Calculations on W2IrPt [Pmm2] with DFT (PBE) yield a near-Fermi-level density of states (DOS, window half-width ≈ 0.2 eV) of 0.497 states/eV per atom, an average electron speed at the Fermi level of 5.138 10⁵ m/s, a Hill-averaged shear modulus G_H of 179.4 GPa, a modulus of elasticity (Hill average) of 453.4 GPa, a ħω_p (directional average) of 5.240 eV and a bulk resistivity × MFP, directional mean of 10.63 10⁻¹⁶ Ω m².
With DFT (PBE), we obtain for FeNi intermetallic [R-3m] a near-Fermi-level density of states (DOS, window half-width ≈ 0.2 eV) of 0.904 states/eV per atom, an average electron speed at the Fermi level of 3.456 10⁵ m/s, an electron spin polarization in an energy window around E_F of -61.36 % and a maximum spin magnetic moment on a single atom of 2.549 Bohr magnetons. Experiment gives Fe0.5Ni0.5 (alloy, Fm-3m) an ordered moment of 2.6 μB (for Fe, neutron diffraction and magnetometry).
Calculations on Co5Pt2Cu [P3m1] (+0.5% biaxial strain in the (0001) plane) with r2SCAN meta-GGA yield a near-Fermi-level density of states (DOS, window half-width ≈ 0.2 eV) of 0.789 states/eV per atom, an electron spin polarization in an energy window around E_F of -63.85 % and a maximum spin magnetic moment on a single atom of 2.067 Bohr magnetons.
Calculations on AsRu2Se [Pmm2] with r2SCAN meta-GGA yield a near-Fermi-level density of states (DOS, window half-width ≈ 0.2 eV) of 0.535 states/eV per atom and an average electron speed at the Fermi level of 3.403 10⁵ m/s.
With DFT (PBE), we obtain for θ-CuGa2 (+1.5% uniaxial strain along [110], other dimensions held) a near-Fermi-level density of states (DOS, window half-width ≈ 0.2 eV) of 0.277 states/eV per atom, an average electron speed at the Fermi level of 10.81 10⁵ m/s, a strain energy E_s of 1.407 meV per atom and a uniaxial tensile stress (negative in compression) of 1.896 GPa.
With DFT (PBE), we obtain for BiAlPAs [Pmm2] (at 2 GPa) (remark: doubtful) a near-Fermi-level density of states (DOS, window half-width ≈ 0.2 eV) of 0.184 states/eV per atom.
Calculations on PdCo3 intermetallic [P4/mmm] with PW91 yield a near-Fermi-level density of states (DOS, window half-width ≈ 0.2 eV) of 1.220 states/eV per atom, an average electron speed at the Fermi level of 2.868 10⁵ m/s, an electron spin polarization in an energy window around E_F of -73.12 % and a maximum spin magnetic moment on a single atom of 1.744 Bohr magnetons.
Calculations on AuCu3-type Sn3Th with DFT (PBEsol) (remark: doubtful) yield a near-Fermi-level density of states (DOS, window half-width ≈ 0.2 eV) of 0.798 states/eV per atom and an average electron speed at the Fermi level of 5.787 10⁵ m/s.
Calculations on the lanthanum yttrium titanium oxide LaYTi2O6 [P4/mmm] with r2SCAN meta-GGA yield a near-Fermi-level density of states (DOS, window half-width ≈ 0.2 eV) of 0.411 states/eV per atom.
Calculations on the niobium platinum telluride NbPtTe4 [P2/m] (at 4.5 GPa) with r2SCAN meta-GGA yield a near-Fermi-level density of states (DOS, window half-width ≈ 0.2 eV) of 0.602 states/eV per atom.
Calculations on GeSiTiZr [Pmm2] (-3% uniaxial strain along [100]) with WC yield a near-Fermi-level density of states (DOS, window half-width ≈ 0.2 eV) of 0.527 states/eV per atom and an average electron speed at the Fermi level of 3.748 10⁵ m/s.
Calculations on Pb5C3Ge2 [P3m1] (at 0.5 GPa) with r2SCAN meta-GGA yield a near-Fermi-level density of states (DOS, window half-width ≈ 0.2 eV) of 0.204 states/eV per atom.
With PW91, we obtain for Ru2FeNi intermetallic [C2/m] (+2.4% biaxial strain in the (001) plane) a near-Fermi-level density of states (DOS, window half-width ≈ 0.2 eV) of 1.169 states/eV per atom, an average electron speed at the Fermi level of 3.510 10⁵ m/s, an electron spin polarization in an energy window around E_F of -5.63 % and a maximum spin magnetic moment on a single atom of 2.474 Bohr magnetons.
Calculations on rocksalt TeZn [Fm-3m] with WC yield a near-Fermi-level density of states (DOS, window half-width ≈ 0.2 eV) of 0.446 states/eV per atom and an average electron speed at the Fermi level of 6.492 10⁵ m/s.
Calculations on Ir with SCAN yield a near-Fermi-level density of states (DOS, window half-width ≈ 0.2 eV) of 0.813 states/eV per atom and an average electron speed at the Fermi level of 8.405 10⁵ m/s.
With rev-vdW-DF2, we obtain for the palladium aluminum lead bromide Pd3AlPb2Br2 [Imm2] (at 4.5 GPa) a near-Fermi-level density of states (DOS, window half-width ≈ 0.2 eV) of 0.350 states/eV per atom.